First-principles data

RPBE predicts that Ge on Si's site near Si on Ni's site in NiSi2 (space group Fm-3m) (remark: not checked against measurements; the real crystal may never be dilute in its defects) has a formation energy referenced to Ge substituting for Ni of -0.58 eV.